amorphous indium gallium zinc oxide with an atomic ratio of In:Ga:Zn = 5:1:6, O atom (neighbours Ga at 1.92 Å (which has 5 O), Zn at 1.96 Å (4 O), In at 2.09 Å (4 O); 2.94 Å from the defect) at an O vacancy with one H 3.5 Å away (charge 0; as H on metal; the missing O was bonded to 3 In; the metals nearest to the vacant site are In at 2.0 Å, In at 2.3 Å, In at 2.5 Å, In at 2.8 Å and Zn at 3.4 Å) | LAK on r2SCAN geometries (remark: a learned potential made the glass; it may ionize in a larger cell; this form is never the stable one in HSE06) | Ns↑ − Ns↓ in the atom's PAW sphere: 0.004 electrons | on-site p spin magnetisation within the PAW radius: 0.046 electrons
Si(001)-(2×1) slab with the remaining surface sites passivated by hydrogen, band of the antisymmetric Si-C stretch of C bonded to four Si (mixed with the Si-Cl stretch of Cl bonded to Si; the lower in wavenumber of 2 such; one mode per cell) at the reacting site after the step SiH2Cl2(g) → SiH2Cl* + Cl* (at the two atoms of one dimer (bare Si and bare C)), 2.4 nm² per periodic cell | DFT-PBEsol (remark: the product may have lower forms) | d_avg of the bonds involved in the stretching mode: 1.979 Å
Al(CH3)2/Al3Sc(111) adsorption system (Al/Sc-terminated, 8.6 CH3/nm² preadsorbed), slab cell with a surface area of 1.16 nm² | rev-vdW-DF2 | net charge of the adsorbed species by Bader analysis: -0.01 e | adsorption-induced work function change: 0.13 eV | highest unscaled harmonic adsorbate frequency ω_max: 3040 cm-1
rutile (TiO2), Ir_Ti, overall spin moment 0 μB when the defect charge is -1, 1 μB when it is -2 | HSE06 + one-dimensional multiphonon theory (remark: depends on the cell's size; from an extrapolated curve; such values missed their lab check badly, and real capture can be far faster) | σn(T = 300 K) for direct multiphonon capture of an electron at a defect of charge -1: 4.9e-16 cm² | σn(T = 150 K) for direct multiphonon capture of an electron at a defect of charge -1: 3.4e-16 cm² | σn(T = 450 K) for direct multiphonon capture of an electron at a defect of charge -1: 5.9e-16 cm² | electron capture coefficient Cn at 300 K by direct multiphonon capture, initial charge state -1: 6.1e-09 cm³/s | Ea of the electron capture cross section around 300 K, defect initially in charge state -1: 0.01 eV
a-In-Zn-O (cation ratio In:Zn = 1:5), O atom (bonded to 1 In and 3 Zn; 3.29 Å from the defect) at an O vacancy (charge 0; the missing O was bonded to 1 In and 3 Zn; nearest metals Zn at 1.7 Å, In at 1.8 Å, Zn at 2.1 Å, Zn at 2.2 Å and Zn at 3.2 Å) | LAK on r2SCAN geometries (remark: such values missed their lab check; a learned potential made the glass; includes a lasting rearrangement of the glass) | ¹⁷O quadrupole coupling C_Q (eQV_zz/h): -1.81 MHz
HCOOH* dissociation to CHOH* + O* on CO/Mo(110) with 7.1 CO species/nm², slab cell with a surface area of 1.12 nm² | harmonic transition-state theory on optB88-vdW//rev-vdW-DF2 (remark: the same calculation in rev-vdW-DF2 missed its lab check on clean surfaces' barriers; the barrier may be far too high, as the top wasn't joined to the reactant; no saddle, as the path falls straight to the products) | lg(k_fwd/s⁻¹) at 200 °C: 10.7 | lg(k_fwd/s⁻¹) at 300 °C: 11.2 | lg(k_fwd/s⁻¹) at 400 °C: 11.5 | log₁₀(k_−1/s⁻¹), reverse step, per site with θ = 1 for each reacting adsorbate, T = 300 °C: 1.9
monoclinic HfO2, N_i-Ti_Hf pair, total magnetic moment 0 μB for q = -1 and 1 μB for q = -2, metastable configuration at q = -2 | DFT-r2SCAN (remark: one charge is never the lowest (negative U); one vibration describes it poorly; such values missed their lab check) | Huang–Rhys factor on the q = -1 potential energy surface, starting from the q = -2 structure: 33 | ħω_eff, charge state q = -1, along the -1/-2 configuration coordinate: 23 meV | Huang–Rhys factor on the q = -2 potential energy surface, starting from the q = -1 structure: 26 | ħω_eff, charge state q = -2, along the -1/-2 configuration coordinate: 27 meV
α-Al2O3(1-102) fluorinated to 8.2 terminal F plus 8.2 bridging F per nm², surface O atom (bonded to 3 Al; 2.5 Å below the adsorbate-free surface's top heavy atom; one of 2 alike) beside reacted HfCl4 (split into Cl3Hf (on F) and Cl (on Al)), areal coverage of 0.82 per square nanometer | r2SCAN+rVV10 (remark: the surface is metastable, as it has a lower form; other products may be lower) | shortest O–Al bond length: 1.76 Å | distance from O to its farthest bonded Al neighbor: 1.84 Å
monoclinic BiSbTe3 in P2/m, monoclinic, Mo_Sb, ordered compound, μi set to the pure elements | r2SCAN+rVV10 with HSE06 band edges (remark: an unsure finite-size correction; not checked against measurements) | midgap formation energy: 0.51 eV | defect charge state q (EF at midgap): 0.00 e
O-deficient site (V_O) with added H close to the a-Al2O3/a-SiO2 interface, 1.2 angstroms inside the Al2O3 (amorphous) from interface 2 | TASK (remark: one site in one model; the same calculation in HSE06 missed its lab check) | Fermi level above the amorphous Al2O3 VBM at which charge states +1 and -1 have equal formation energy: 3.76 eV
aqueous half-reaction [WO3F(OH)]²⁻ + H2O + H⁺ + e⁻ ⇌ [WOF(OH)4]²⁻ | LC-ωPBE-D3(BJ)/SMD//B3LYP-D4 with no outer waters (remark: the same calculation in ωB97M-V/SMD missed its lab check; the method's mean absolute error on like measurements is 0.44 V) | standard half-cell reduction potential versus SHE: -0.55 V
m-ZrO2, Tc_Zr, charge +1, spin 1, about C1 symmetry, nucleus: Zr with 7 O at 2.04 to 2.28 Å, 3.43 Å from the atom with the most spin | DFT-HSE06 (remark: hardly checked against measurements for such a metal; the isotropic part is numerically unsure by about 3 MHz; the isotropic part lacks core polarization) | A(⁹¹Zr) principal value (smallest in magnitude): -5.06 MHz | intermediate-magnitude principal value of the ⁹¹Zr hyperfine tensor: -5.59 MHz | ⁹¹Zr hyperfine interaction tensor eigenvalue of greatest magnitude: -7.57 MHz
the reaction AlH3Cl* → AlH3* + Cl* on Al-terminated D023-ZrAl3(110) | harmonic transition-state theory on RPBE//rev-vdW-DF2 | lg(k_fwd/s⁻¹) at 200 °C: 11.3 | lg(k_fwd/s⁻¹) at 300 °C: 11.6 | lg(k_fwd/s⁻¹) at 400 °C: 11.8 | log₁₀(k_−1/s⁻¹), reverse step, per site with θ = 1 for each reacting adsorbate, T = 300 °C: 8.0
amorphous Al2O3 on amorphous In3GaZn2O8, O atom (bonded to 2 Al at 1.82 to 1.91 Å, 1 In at 2.16 Å and 1 Zn at 2.18 Å; 2.5 Å from the defect's centre; 0.6 Å into the amorphous Al2O3 from the interface) at an O vacancy (charge +2; 0.4 Å into the amorphous Al2O3 from the interface) in a stack | r2SCAN ΔSCF on HSE06 geometries (remark: atoms' shifts narrowly missed their lab check; one small model of the interface; includes a wider rearrangement of the stack) | O 1s binding energy shift with respect to the same atom without the defect: 0.48 eV
the reaction Ir(C2H4)2(acac)* → Ir(C2H4)2* + acac* on Ir(211) precovered with 7.7 NH per nm², 1.82 nm² cell, acac: acetylacetonate | optB88-vdW//rev-vdW-DF2 (remark: the same calculation in rev-vdW-DF2 missed its lab check on clean surfaces' barriers; the barrier may be far too high, as the path may not begin at the reactant's lowest pose; DFT didn't follow the whole path; it binds differently on the clean surface) | ΔEa,app (covered − clean), with gas-phase reference states: 2.70 eV
c-BN, B_N, overall spin moment 1 μB when the defect charge is -1, 0 μB when it is -2 | r2SCAN + one-dimensional multiphonon theory with HSE06 coupling (remark: the carrier changes its orbital on the way; such values missed their lab check badly, and real capture can be far faster) | σn(T = 300 K) for direct multiphonon capture of an electron at a defect of charge -1: 6e-21 cm²
the reaction Hf(CH3O)(MeCp)2(CH3)(NH)* → Hf(CH3O)(MeCp)2(NH)* + CH3* on Hf/N-terminated HfN(100) | RPBE//rev-vdW-DF2 (remark: this method puts whole depositions too far uphill) | reaction energy with each species adsorbed separately: -0.51 eV
the reaction Co(CO)3(NO)* → Co(CO)2(NO)* + CO* on Co/Si-terminated CoSi(100) precovered with 13.7 Si per nm², 1.17 nm² cell | harmonic transition-state theory on RPBE//rev-vdW-DF2 (remark: may be too fast, as any rise to the separated fragments isn't counted) | common logarithm of the reaction probability per molecule striking the surface from the gas at 300 °C: -6.8
TeO2 glass, reaction Te-O + NH3 → Te-NH2 + H-O of one molecule with one Te-O bond, a single typical 1.99 Å bond between the attacked Te (bound to 4 O) and the leaving O (bound to 2 Te, bond angle 123°) | r2SCAN+rVV10 (remark: a learned potential made the glass; other bonds change too; the attacked bond doesn't fully break) | zero-point contribution to the energy of reaction (referenced to the isolated molecule and pristine glass): 0.10 eV
clean (110) facet of GaAs, etch step *Ga + *AsH2 + HBr(g) → *Ga-Br + AsH3(g) (HBr turning AsH2 into AsH3; once the site has reacted with 2 HBr), A_cell = 1.35 nm² | RPBE//r2SCAN+rVV10 (remark: not checked against measurements; a better way to the gas may need less) | desorption energy of the gas-phase product: 0.28 eV
gaseous AlCl2(OH2), name: aquadichloroaluminium | binary-encounter-Bethe (BEB) theory on G0W0 levels//ωB97X-D3(BJ) (remark: not checked against measurements) | total ionisation cross section σ_ion for 70 eV electrons: 12.6 Å² | total ionisation cross section σ_ion for 100 eV electrons: 11.9 Å² | total ionisation cross section σ_ion for 200 eV electrons: 9.15 Å² | total ionisation cross section σ_ion for 500 eV electrons: 5.23 Å² | total ionisation cross section σ_ion for 1000 eV electrons: 3.14 Å²
Ge(100)-(2×1) slab with one SH at the same end of every dimer in a row and one H at the opposite end, surface S atom (bonded to H and Ge, and to Hf of the adsorbate; level with the adsorbate-free surface's top heavy atom) beside the adsorbed product of the step S-H* + HfCl4 → S-HfCl3* + HCl, areal coverage of 0.78 per square nanometer | HSE06 ΔSCF on r2SCAN+rVV10 geometries (remark: its lab check passed, but had no case like this; the product may have lower forms) | S 2p3/2 binding energy (referenced to the vacuum level of the adsorbate-free surface, calibrated to one measured line): 168.00 eV
thermal ALD of NiSi on Ni/Si-terminated NiSi(111) from Ni(dmap)2, then SiCl4, then H2, doses: 10 Pa for 2 s then 100 Pa for 10 s then 100 Pa for 10 s, with 5 s purges, dmap: 1-dimethylamino-2-propoxide | a mean-field microkinetic model on rev-vdW-DF2 (worse than guessing on published processes) (remark: this model missed its lab check; the precursor already loosens a ligand as it lands; the model has no sink for the precursor's carbon, so any that stays limits growth; saturation is unsure, as dense layers rebuild the surface; no growth of NiSi, with solid C favoured; that may be false, as this functional puts deposition too far uphill) | net Ni atom uptake per ALD cycle at 200 °C: 0.015 atoms/nm²
Al/F co-doped o-Hf0.5Zr0.5O2 (nonpolar Pbcn, Al on 6.25% of cation sites, F on 3.12% of anion sites), relaxed lattice parameters and positions (zero stress), one Hf15Zr15Al2O62F2 SQS, no configurational averaging | r2SCAN+rVV10 | mean atomic charge of Al from Bader analysis: 2.61 e | mean atomic charge of Hf from Bader analysis: 2.73 e | mean atomic charge of Zr from Bader analysis: 2.70 e | mean atomic charge of O from Bader analysis: -1.37 e | mean atomic charge of F from Bader analysis: -0.86 e